| Formula | Symmetry | Case | Functional | Nearest-neighbor Zr-Se distance (charge state +2) [angstrom] | Δr(Zr) from the lattice site, q = +2 [angstrom] | Nearest-neighbor Zr-Se distance (charge state +1) [angstrom] | Δr(Zr) from the lattice site, q = +1 [angstrom] | Nearest-neighbor Zr-Se distance (charge state 0) [angstrom] | Δr(Zr) from the lattice site, q = 0 [angstrom] |
|---|---|---|---|---|---|---|---|---|---|
| MgZn$_{3}$Se$_{4}$ | P-43m | point defect Zr$_\text{Mg}$, ordered alloy | HSE06 | 2.55 | 0.01 | 2.59 | 0.01 | 2.64 | 0.01 |